Calculated properties

CLYC (CLYC), uniaxial ε_[110] = +2%, ε⊥ = 0 by DFT (PBEsol) → CBM effective mass 1.29 mₑ
HfZr4O10 (I4/mmm, #139) by SCAN → CBM effective mass 0.88 mₑ
BaCu2O2 (I41/amd, #141), -4.5% (100) biaxial strain, out-of-plane dimension fixed by r2SCAN meta-GGA → CBM effective mass 0.33 mₑ
Cs2HfS3 (P21/m, #11), uniaxial ε_[001] = -2.25%, ε⊥ = 0 by DFT (PBEsol) → CBM effective mass 0.68 mₑ
AlB3N4 (Imm2, #44) by PBE+D3(BJ) → CBM effective mass 0.66 mₑ
PbAl2HfO6 (P4/mmm, #123), under 4 GPa by DFT (PBEsol) → CBM effective mass 0.48 mₑ
Ge2Sb4SeTe7 (Cm, #8), uniaxial [010] strain of -1.6% by rVV10 (remark: doubtful: the gap is so narrow that the bands may be inverted) → CBM effective mass 0.14 mₑ
Al2PAs (R3m, #160), (0001)-plane biaxial strain: -1% by DFT (PBE) → CBM effective mass 0.33 mₑ
Ge2ZrSiO6 (Amm2) by r2SCAN meta-GGA → CBM effective mass 0.48 mₑ
K2TaAsO6 (Fm-3m, #225) by DFT-LDA → CBM effective mass 0.36 mₑ
Ga2SeS (P-6m2, #187), uniaxial ε_[1-100] = +2%, ε⊥ = 0 by optB88-vdW → CBM effective mass 0.14 mₑ
KLiNb2O6 (R3) by BLYP → CBM effective mass 0.99 mₑ
SnGe2SiO8 (C2/m, #12), +1% (001) biaxial strain, out-of-plane dimension fixed by r2SCAN meta-GGA → CBM effective mass 0.27 mₑ
In2SeS (P-3m1, #164) by PBEsol+D3(BJ) → CBM effective mass 0.09 mₑ
Sc2YInO6 (R3, #146), +1.5% (0001) biaxial strain, out-of-plane dimension fixed by r2SCAN meta-GGA → CBM effective mass 0.53 mₑ
SrPbHf2O6 (Pmm2, #25) by DFT (PBE) → CBM effective mass 1.07 mₑ
Al2ScN3 (P3m1), +4.5% uniaxial strain along [1-100] by AM05 → CBM effective mass 0.77 mₑ
AlB7N8 (Cmm2, #35), uniaxial [001] strain of -3% by GFN1-xTB (tight binding) (remark: doubtful: it relaxed to a cell whose proportions differ from the given one's by over 8%) → CBM effective mass 1.19 mₑ
Hf2ZrS6, 2D sheet, biaxial in-plane strain ε = +1.5% by DFT (PBEsol) (remark: doubtful) → CBM effective mass 0.48 mₑ
CdZnTe2 (Cm, #8), +3% (001) biaxial strain, out-of-plane dimension fixed by GLLB-SC → CBM effective mass 0.08 mₑ
Al3PAs2 (Imm2) by r2SCAN meta-GGA (remark: doubtful) → CBM effective mass 0.32 mₑ
GeBi2Te4 (R-3m, #166), (0001)-plane biaxial strain: +2% by rev-vdW-DF2 → CBM effective mass 0.12 mₑ
W3MoS8 (Imm2, #44), (010)-plane biaxial strain: -1.6% by GFN1-xTB (tight binding) (remark: doubtful) → CBM effective mass 1.09 mₑ
Li2TaSbO6 (R3, #146), +2.4% (11-20) biaxial strain, out-of-plane dimension fixed by DFT (PBEsol) (remark: doubtful) → CBM effective mass 0.64 mₑ
rubidium lead iodide (RbPbI3) (Cmcm, #63) by DFT (PBEsol) → CBM effective mass 0.40 mₑ
SrAl2TiO6 (P4/mmm, #123) by DFT (PBE) → CBM effective mass 0.94 mₑ
aluminate sodalite Cd4Al6O12S by r2SCAN meta-GGA → CBM effective mass 0.39 mₑ
BaSrHfTiO6 (Pmmm, #47) by DFT (PBEsol) → CBM effective mass 0.64 mₑ
cesium peroxide (CsO) (Immm, #71), lattice fixed to that of RbO by optB86b-vdW → CBM effective mass 0.53 mₑ
Ge2AlTaO6 (P4/mmm, #123) by rSCAN → CBM effective mass 0.27 mₑ
Ba4Cu2O3S3 (Cm, #8) by r²SCAN+D4 (remark: doubtful: the gap is so narrow that the bands may be inverted) → CBM effective mass 0.37 mₑ
Sc2AlGaN4 (Cm, #8) by DFT-LDA → CBM effective mass 0.39 mₑ